amorphous oxide of Ga and Zn in the atomic ratio 2:1, Zn atom (neighbours O at 1.98, 2.00, 2.11, 2.24, 2.29 and 2.47 Å; nearest metal Zn at 2.87 Å), defect-free, quenched sample 3
functional: LAK ΔSCF on r2SCAN geometries
remark: not checked against measurements; a learned potential made the glass
Zn 2p binding energy relative to the average for zinc in the defect-free film: 0.11 eV

hafnium oxide (HfO₂) (Pca2₁), vacancy-Sc pair (V_{O}–Sc_{Hf}), charge +2, spin 1/2, on the O site with 3 Hf at a mean 2.10 Å, about C1 symmetry, nucleus: O with 2 Hf at 2.06 to 2.18 Å and 1 Sc at 2.09 Å, 2.73 Å from the atom with the most spin
functional: PBEsol on HSE06 geometries
remark: the electron may be partly the host's own; the sign means little, as η is near 1
¹⁷O quadrupole coupling constant: -0.86 MHz